Calculated properties

crystal, space group, functional, result
TlAgSe2, P-31m, revTPSS, net magnetization 0.0 Bohr magnetons per atom
HfAu3, Pmmn, rev-vdW-DF2, a-axis length 4.818 Å; b-axis lattice constant 6.066 Å; unit-cell edge length c 4.918 Å